ZnMnTe2 (R3m), at 300 K by r²SCAN+rVV10 => phonon frequency at which cumulative κ_lat reaches 50% of the total 29 cm-1, phonon frequency at which cumulative κ_lat reaches 90% of the total 66 cm-1
Ca₃RhO₆ (No. 148), at a temperature of 600 K by r²SCAN => phonon frequency at which cumulative κ_lat reaches 50% of the total 66 cm-1, phonon frequency at which cumulative κ_lat reaches 90% of the total 169 cm-1
Zn₂SnO₄ (No. 65), at a temperature of 600 K by r²SCAN => phonon frequency at which cumulative κ_lat reaches 50% of the total 70 cm-1, phonon frequency at which cumulative κ_lat reaches 90% of the total 230 cm-1
AgCuF₆ (No. 149), at a temperature of 300 K by r²SCAN => phonon frequency at which cumulative κ_lat reaches 50% of the total 66 cm-1, phonon frequency at which cumulative κ_lat reaches 90% of the total 126 cm-1